{"formula": "homoepitaxial Ru adatom on hcp Ru(112̄1)", "case": "unreconstructed surface, larger 140-site supercell", "xc": "PBEsol", "remark": "not checked against measurements; this ideal face wouldn't be stable in equilibrium", "formation energy, with the bulk as the reference state [eV]": 0.12}